Simulation summary

AgLi2PS4 [I-42m] by AM05+SOC → computed minimum direct band gap 2.603 eV
Ag2GeSSe2 [Cmc21] by rev-vdW-DF2 (remark: doubtful: the gap is so narrow that the bands may be crossed or inverted) → computed minimum direct band gap 0.299 eV
AgSeO3 [P2_1/m, no. 11], (001) biaxial strain, ε∥ = +4.5%, ε⊥ = 0 by HSE06 → computed minimum direct band gap 2.388 eV, E_strained − E_unstrained 20.00 meV per atom, ⟨σ∥⟩ (tension positive) 4.850 GPa
CdZn4S2Te3 [R3m], -1.6% biaxial strain in the (10-10) plane by HSE06 → computed minimum direct band gap 1.315 eV, E_strained − E_unstrained 4.127 meV per atom, ⟨σ∥⟩ (tension positive) -1.579 GPa
TiK3NaS4 [P-43m, no. 215] by GW (G0W0 from HSE06) → computed minimum direct band gap 3.997 eV
chalcopyrite cadmium germanium phosphide, uniaxial strain ∥ [001]: -0.5% by optB88-vdW → computed minimum direct band gap 0.478 eV [experiment: unstrained CdGeP2 (I-42d): band gap 1.8 eV]
Ga2GeTe [I-42d, no. 122], biaxial ε∥ = +1%, (001) plane by r2SCAN → computed minimum direct band gap 0.637 eV
half-Heusler BiCoZr, +2% [110] uniaxial strain, lateral dimensions fixed by r2SCAN → computed minimum direct band gap 1.825 eV